crystal & symmetry & case & expt. & method & result \\
\hline
AsP3 & R3 & - & - & r²SCAN & lattice parameter along the a axis 7.930 Å; c lattice constant 4.568 Å; mass density 3.361 g/cc; average nearest-neighbour interatomic distance 2.264 Å; average distance from As to its 3 nearest neighbors 2.374 Å \\
InGa2N3 & Imm2 & at 5 GPa & - & GGA-PBEsol & lattice parameter along the a axis 3.246 Å; lattice parameter b 9.791 Å; c lattice constant 4.626 Å; mass density 6.692 g/cc; average nearest-neighbour interatomic distance 1.959 Å; shortest N–neighbor distance in the first coordination shell 1.925 Å \\
WB2 & R-3m & - & WB2 (hexagonal): density = 12.75 g/cm³ & r²SCAN & lattice parameter along the a axis 3.008 Å; c lattice constant 20.96 Å; mass density 12.46 g/cc; average nearest-neighbour interatomic distance 1.934 Å \\
W2N & P63/mmc & +1.6% biaxial strain in the (0001) plane & unstrained W2N (cubic, Fm-3m): density = 17.8 g/cm³ (298 K) & r²SCAN & lattice parameter along the a axis 2.898 Å; c lattice constant 10.22 Å; mass density 17.05 g/cc; average nearest-neighbour interatomic distance 2.193 Å; shortest N–neighbor distance in the first coordination shell 2.193 Å; maximum distance from N to its first-shell neighbors 2.193 Å \\